MoFeB₂ [Pmc2₁, no. 26] (under biaxial strain of -1% in the (100) plane) was studied in DFT-PBEsol, where its longest Mo–neighbour distance in the first coordination sphere equals 2.308 Å and its ε_zz (z normal to the (100) plane) equals 0.776 %.
Within PBE+D3(BJ), In₆AlAs₄Sb₃ [Imm2, no. 44] (under biaxial strain of +0.5% in the (001) plane) is found to have a volume per atom of 31 Å³/atom.
Ge₃C₅ [P4̄3m, no. 215] was studied in SevenNet-0 (machine-learned potential), where its VRH shear modulus G equals 123.9 GPa, its Young's modulus (Voigt–Reuss–Hill average) equals 321.1 GPa, its elastic constant C11 equals 358.7 GPa, its elastic constant C12 equals 213.6 GPa, its elastic constant C44 equals 177.3 GPa and its polycrystalline Poisson's ratio ν (Hill average) equals 0.296.
CsAlSeTe [Fmmm] was studied in GW (G0W0 from PBE), where its calculated band gap equals 3.4 eV.
Within vdW-DF-C09, HfTiGe2 [Cmmm] (+3% uniaxial strain along [010]) is found to have a DOS near E_F (about ±0.2 eV) of 0.463 states/eV per atom, an E_strain of 5.058 meV per atom and a uniaxial tensile stress (negative in compression) of 2.913 GPa.
YAlBN3 [P3m1] was studied in PET-OMAD-S (machine-learned potential) (remark: without LO-TO splitting), where its highest Γ-point phonon frequency equals 1029 cm^-1.
SiO2 [Cmcm] was studied in MACE-MPA-0 (machine-learned potential), where its ΔE_f equals -3.0 eV per atom. When SiO2 (phase not stated) is measured, the formation enthalpy is -911 kJ/mol.
Within DFT (LDA), In₂SbBi [P4mm, no. 99] (under biaxial strain of -2.4% in the (110) plane) (remark: doubtful) is found to have a DOS near E_F (about ±0.2 eV) of 0.301 states/eV per atom and an E_strain of 6.578 meV per atom.